Calculated properties

Compound	Symmetry	Case	Method	Remark	Result	lab value
(10$\bar{1}$0)-oriented Hf$_5$Si$_3$N surface	P6$_3$/mcm	-	DFT-PBEsol	-	surface energy γ 2.29 J m⁻²	-
BaSrSiS4	Pnma	-	DFT-HSE06	-	ΔH$_f$ -1.75 eV/atom	-
K$_2$Pd$_2$Sn	P$\bar{3}$m1	-	DFT-r2SCAN	-	crystallographic density D$_x$ 3.66 g cm⁻³; energy relative to the most stable decomposition products -10 meV/atom; cohesive energy E$_c$ 2.97 eV/atom; N(E$_F$) 0.59 per eV per atom	-
(111)-oriented HfTi$_2$Ge surface	Cmcm	-	DFT-r2SCAN	-	work function Φ 4.11 eV	-
Zr$_{10}$AlSb$_6$	P$\bar{3}$1m	-	DFT-r2SCAN	-	mean atomic volume 21.9 Å³/atom	-
CaCuSeF	P4/nmm	-	DFT-HSE06	-	calculated energy gap 2.52 eV	-
Ti$_2$Ga$_2$Al	P4/m	-	r2SCAN+rVV10	-	shear modulus G 85 GPa; Young's modulus E 207 GPa	-
Sc3Sb2	P4/nmm	-	r2SCAN+rVV10	the magnetic order is undecided	largest local moment 0.36 Bohr magnetons; saturation magnetisation μ_0M_s 0.05 T; abs(P(E$_F$)) 27 %; magnetic energy difference ΔE = E$_{other}$ − E$_{FM}$ (lowest-energy other order) 0.0 meV per magnetic atom	-
TaGe	P2$_1$3	-	DFT-r2SCAN	-	net magnetic moment μ 0.00 μB per atom	-
(100)-oriented ordered Cd$_{0.25}$Zn$_{0.75}$Se surface	P$\bar{4}$3m	-	the study of adsorption in HSE06 (starting from r2SCAN's structures)	-	ΔE$_{ads}$(CO) at the HSE06 level -0.08 eV	-
CaSc$_2$O$_4$	Fd$\bar{3}$m	-	DFT-HSE06	-	calculated energy gap 5.58 eV	-
(001)-oriented Pb$_{15}$FeS$_{48}$ surface	Cm	-	r2SCAN+rVV10	-	surface energy γ 0.30 J m⁻²	-
Cs2SmF5	Pnma	-	DFT-r2SCAN	-	hole polaron level depth (ε$_{pol}$ − E$_{VBM}$) 4.61 eV; self-trapping energy E$_{ST}$ of a hole 1.76 eV; self-trapped hole (STH) migration energy 0.336 eV	-
CePdAl	P$\bar{6}$2m	-	DFT-r2SCAN	-	crystallographic density D$_x$ 7.18 g cm⁻³; energy relative to the most stable decomposition products 5 meV/atom; cohesive energy E$_c$ 4.69 eV/atom; N(E$_F$) 1.30 per eV per atom	-
Cu$_2$ZnSnSe$_2$S$_2$	Fmm2	Co interstitial defect	r2SCAN, against HSE06's band edges	-	donor ionization energy 0.08 eV; distance of the deepest charge transition level from the closer band edge 0.08 eV	-
(110)-oriented Zn$_2$SiO$_4$ phase II surface	-	-	G0W0@r2SCAN, with the vacuum from r2SCAN	about 1.9 eV less on a face of like energy	G0W0 electron affinity of the most stable surface 4.70 eV; G0W0 ionization potential of the most stable surface 10.38 eV	-
CsLuCdTe$_3$	Cmcm	-	r2SCAN+rVV10	-	crystallographic density D$_x$ 6.16 g cm⁻³; energy relative to the most stable decomposition products -13 meV/atom; cohesive energy E$_c$ 3.61 eV/atom	density = 6.106 g/cm³ (orthorhombic, X-ray density)
double perovskite La$_2$MgTiO$_6$	-	neutral O vacancy, O-rich limit	r2SCANh	-	E$_{form}$ 6.58 eV	-
ScZr$_3$	P6$_3$/mmc	-	r2SCAN+rVV10	-	elongation of the equilibrium morphology 1.07; flatness of the equilibrium crystal shape 1; surface area fraction of the dominant form on the equilibrium crystal shape 36 %; weighted surface energy of the Wulff shape 1.90 J m⁻²; ΔE$_f$ (5 nm particle) 0.333 eV/atom; Wulff shape sphericity Ψ 0.97	-
RaInAlSe$_4$	P4/nbm	-	r2SCAN+rVV10	-	mean atomic volume 32.0 Å³/atom	-
GdPtGa$_2$	Cmcm	-	DFT-r2SCAN	-	shear modulus G 56 GPa; Young's modulus E 144 GPa	-
Sr$_{16}$Zn$_7$PbP$_{16}$	P1	-	HSEsol	-	mean atomic volume 25.5 Å³/atom	-
Ta$_3$Zn$_2$N	P4$_1$32	-	DFT-r2SCAN	-	shear modulus G 134 GPa; Young's modulus E 335 GPa	-
Al$_{17}$O$_{21}$N$_3$	P1	-	DFT-HSE06	-	ΔH$_f$ -2.86 eV/atom	-
(11$\bar{3}$)-oriented Ni$_5$B$_2$ surface	C2/c	spin-unpolarized	DFT-r2SCAN	-	work function Φ 5.02 eV	-
quadruple perovskite SrCu$_3$Ru$_4$O$_{12}$	-	-	DFT-r2SCAN	-	largest local moment 0.94 Bohr magnetons; saturation magnetisation μ_0M_s 0.28 T; abs(P(E$_F$)) 100 %	-
BaCaVO(PO4)2	P21/c	(10-2) surface	r2SCAN+U	-	adsorption energy of H$_2$O at a cation site -0.93 eV; adsorption energy of CO at a cation site -0.34 eV; relative energy of adsorption ΔE$_{ad}$(CO) − ΔE$_{ad}$(H$_2$O) at a surface metal or metalloid ion 0.59 eV	-
Sc$_3$GaO	Pm$\bar{3}$m	-	DFT-r2SCAN	-	ΔH$_f$ -1.64 eV/atom	-
Ta$_4$GaSi	I422	-	DFT-r2SCAN	-	net magnetic moment μ 0.00 μB per atom	-
LaCu3Ni4O12	Im-3	-	DFT-r2SCAN	-	K$_0$ 217 GPa	-
(20$\bar{1}$)-oriented Ca$_2$AgZn$_3$ surface	Cm	-	DFT-r2SCAN	-	surface energy γ 0.69 J m⁻²	-
CaSn2F6	P-1	-	DFT-HSE06	-	calculated direct band gap 4.37 eV; calculated energy gap including spin-orbit interaction 4.28 eV	-